Simulation summary

compound	symmetry	system	functional	remark	result
magnesium gold germanide (Mg5Au4Ge)	P4/mmm	-	r2SCAN+SOC	doubtful: it includes the strain energy of another functional's geometry	formation energy -0.50 eV per atom
Sr2ZnAl3	Cm	La substituting for Sr (site 2 of 2), 1 in 8	r²SCAN	-	density of states within about 0.4 eV of the Fermi level 0.360 states/eV per atom
intermetallic Ni2Sn3	-	(0001) surface slab, about 11 Å thick, with Co for the outermost Ni	PBEsol	-	calculated band gap 0.00 eV
Y8SiTe3Se3	R-3m	-	TM	-	density of states within about 0.4 eV of the Fermi level 0.458 states/eV per atom